First-principles data

r2SCAN predicts that a Si dangling bond (backed by three Si, a centre of the Pb family) with B in place of the Si near the interface of Si4O5N2 layer on Si(001) (0.9 Å from interface 1 on the Si side) (remark: one site in one model; not checked against measurements) has a passivation reaction energy (negative if exothermic) exchanging atoms with α-rhombohedral B and Si (Fermi level at mid-gap of Si) of 0.48 eV.